Calculated properties

single Si atom adsorbed on the bare (001) surface of W₂N in the tetragonal β-Mo₂N structure / transition-state theory on r2SCAN+rVV10 with rev-vdW-DF2's prefactor (remark: this method missed its lab check on barriers; the slab's magnetism may be an artefact; the surface is metastable, as it has a lower form) / rate per path of hopping in the easiest direction (25 °C) 4.3e-17 s⁻¹ / rate per path of hopping in the easiest direction (100 °C) 3.2e-11 s⁻¹ / rate per path of hopping in the easiest direction (250 °C) 0.00015 s⁻¹ / rate per path of hopping in the easiest direction (400 °C) 0.78 s⁻¹
isolated Mo atom adsorbed on Ru(0001) covered by two pseudomorphic Pt overlayers / transition-state theory on RPBE with r2SCAN+rVV10's prefactor (remark: not checked against measurements; the adatom is metastable, as it's lower once it enters or rearranges the surface; functionals disagree on its spin; the added element's arrangement is assumed) / rate per path of hopping in the easiest direction (25 °C) 1.3e+10 s⁻¹ / rate per path of hopping in the easiest direction (100 °C) 3.7e+10 s⁻¹
single W adatom on Ti(1 ML, pseudomorphic)/Ta(110) / transition-state theory on PBEsol (remark: not checked against measurements; the program warned about an electronic state; the added element's arrangement is assumed) / rate per path of hopping in the easiest direction (25 °C) 790 s⁻¹ / rate per path of hopping in the easiest direction (100 °C) 70000 s⁻¹ / rate per path of hopping in the easiest direction (250 °C) 1.2e+07 s⁻¹ / rate per path of hopping in the easiest direction (400 °C) 2e+08 s⁻¹
individual Cu ad-atom on Cu(111) whose topmost layer has one in four atoms replaced by Ir / transition-state theory on RPBE with r2SCAN+rVV10's prefactor (remark: not checked against measurements; the added element's arrangement is assumed) / rate per path of hopping in the easiest direction (25 °C) 6.7e+06 s⁻¹ / rate per path of hopping in the easiest direction (100 °C) 8.8e+07 s⁻¹ / rate per path of hopping in the easiest direction (250 °C) 1.7e+09 s⁻¹ / rate per path of hopping in the easiest direction (400 °C) 8.6e+09 s⁻¹
isolated W adatom on the bare RuAl(110) surface / transition-state theory on r2SCAN+rVV10 with rev-vdW-DF2's prefactor (remark: this method missed its lab check on barriers; the program warned about an electronic state; the slab's magnetism may be an artefact) / rate per path of hopping in the easiest direction (25 °C) 7e-17 s⁻¹ / rate per path of hopping in the easiest direction (100 °C) 3.9e-11 s⁻¹ / rate per path of hopping in the easiest direction (250 °C) 0.00014 s⁻¹ / rate per path of hopping in the easiest direction (400 °C) 0.58 s⁻¹
a single W adatom on Mo(110) with Al in a quarter of its top layer / transition-state theory on r2SCAN+rVV10 (remark: not checked against measurements; the added element's arrangement is assumed) / rate per path of hopping in the easiest direction (25 °C) 5.1e-15 s⁻¹ / rate per path of hopping in the easiest direction (100 °C) 1.1e-09 s⁻¹ / rate per path of hopping in the easiest direction (250 °C) 0.0013 s⁻¹ / rate per path of hopping in the easiest direction (400 °C) 3.2 s⁻¹
single Mo adatom on Co(0001) with Ta in a quarter of its top layer / transition-state theory on RPBE (remark: not checked against measurements; the added element's arrangement is assumed) / rate per path of hopping in the easiest direction (25 °C) 7.9e-08 s⁻¹ / rate per path of hopping in the easiest direction (100 °C) 0.00080 s⁻¹ / rate per path of hopping in the easiest direction (250 °C) 29 s⁻¹ / rate per path of hopping in the easiest direction (400 °C) 10000 s⁻¹
Rh self-adatom on Rh(100) / transition-state theory on r2SCAN+rVV10 (remark: this method missed its lab check on barriers; the program warned about an electronic state) / rate per path of hopping in the easiest direction (25 °C) 0.00039 s⁻¹ / rate per path of hopping in the easiest direction (100 °C) 0.59 s⁻¹ / rate per path of hopping in the easiest direction (250 °C) 2500 s⁻¹ / rate per path of hopping in the easiest direction (400 °C) 260000 s⁻¹